1. CoSi2 (110) [Fm-3m]/Ca3AsN (100) [Pnma] interface: r2SCAN+rVV10 with HSE06 band edges (remark: this method failed a lab check: a barrier's change between two metals on one substrate) electron barrier 1.19 eV, hole barrier 0.441 eV
2. Ta2C (01-11) [P-3m1]/LiF (100) [Fm-3m]: r2SCAN+rVV10 shortest distance across 2.11 Å, interface dipole 1.40 eV
3. PtSi (100) [Pnma]/MoN (10-10) [P63mc]: r2SCAN+rVV10 work of separation 2.75 J/m², shortest distance across 1.73 Å, contact potential 0.620 eV
4. Ta3AlC2 (0001) [P63/mmc]/GaP (110) [F-43m]: r2SCAN+rVV10 shortest distance across 2.48 Å, interface dipole 0.695 eV
5. InP/AlSb interface, coherently strained to (001)-oriented InAs0.375P0.625: HSE06 + SOC electron barrier from the first layer into the second 0.720 eV, hole barrier from the first layer into the second -0.761 eV, calculated first layer's gap 1.25 eV, calculated second layer's gap 1.21 eV
6. Ca2Al2O5 (110) [Ima2]/SnO2 (100) [P42/mnm]: r2SCAN+rVV10 work of separation 1.39 J/m², shortest distance across 1.77 Å, interface dipole -2.21 eV
7. RhGe on GaP(001): r²SCAN interface energy 0.924 J/m²
8. YF3 (111) [Pnma]/LiC (101) [Immm]: r2SCAN+rVV10 with HSE06 band edges valence offset (film less substrate) -3.41 eV, conduction offset (film less substrate) 2.26 eV
9. Ni2In3 (0001) [P-3m1]/ZnS (110) [F-43m]: r2SCAN+rVV10 shortest distance across 2.45 Å, interface dipole -0.689 eV
10. ML MoSe2 on a TiTe2 electrode: r2SCAN+rVV10 unrelaxed work of separation 0.278 J/m², spacing 3.61 Å, work function of the contact 5.03 eV, change of vacuum level on adding the sheet -0.0662 eV
11. Mo3Si (111) [Pm-3n]/NiMnSb (111) [F-43m]: r2SCAN+rVV10 work of separation 4.27 J/m², shortest distance across 2.23 Å, contact potential 0.470 eV
12. SnSb2Te4 (0001) [R-3m]/Ca2Ge (100) [Pnma]: r2SCAN+rVV10 work of separation 1.27 J/m², shortest distance across 2.69 Å, interface dipole 2.15 eV